DFT results

SiGe [P3m1, #156] | GGA-PBEsol | atomic volume: 21.2 Å³/atom
YSc2Al2N5 [R3m, #160], (0001) biaxial strain, ε = -2% | SevenNet-0 (machine-learned potential) | E_strain: 12.37 meV per atom | mean in-plane stress (negative in compression): -9.343 GPa
dimorphite (As4S3), external pressure of 1 GPa | HSE06+D3 | theoretical bandgap: 2.65 eV
TiCoNi2 [P4/mmm, #123], (001) biaxial strain, ε = -2% | GGA-PBEsol | m_L (most magnetic element): 0.023 μ_B | E_strain: 10.33 meV per atom | mean in-plane stress (negative in compression): -7.587 GPa
Au8Ba2Bi3As [Pm] | MACE-MPA-0 (machine-learned potential) (remark: doubtful: it relaxed to a cell whose proportions differ from the given one's by over 8%) | formation energy from the elements: -0.28 eV per atom
CoAg2Al2 [R3m, #160], AFM stacking of FM (0001) layers | r²SCAN | near-Fermi-level density of states (DOS, window half-width ≈ 0.4 eV): 0.364 states/eV per atom | highest spin magnetic moment among all atomic sites: 1.618 μ_B
CuMoSe4 [P-1, #2] | GGA-PBEsol | unit cell dimension a: 5.507 Å | cell length b: 6.081 Å | c-axis lattice parameter: 7.251 Å | calculated density: 6.619 g/cc | average nearest-neighbour interatomic distance: 2.405 Å
Mg4Zn3CdSe8 [C2, #5] | r²SCAN | atomic volume: 25.2 Å³/atom
Zr2C [P-3m1, #164] | MN15-L | near-Fermi-level density of states (DOS, window half-width ≈ 0.2 eV): 0.616 states/eV per atom | ⟨v_F⟩: 2.988 10⁵ m/s
CoNi3GeSi3 [R3, #146], (0001) biaxial strain, ε = +3% | GGA-PBEsol | theoretical bandgap: 0.00 eV
MnIr3O8 [R-3m, #166] | rev-vdW-DF2 | near-Fermi-level density of states (DOS, window half-width ≈ 0.4 eV): 0.695 states/eV per atom | spin polarization P close to the Fermi level: 1.39 % | highest spin magnetic moment among all atomic sites: 2.836 μ_B
Pt2PbGa2 [P63/mmc, #194] | r²SCAN | calculated density: 12.61 g/cc | average nearest-neighbour interatomic distance: 2.602 Å | unit cell dimension a: 4.106 Å | c-axis lattice parameter: 13.29 Å | Ga-site bond length averaged over the 4 nearest neighbours: 2.550 Å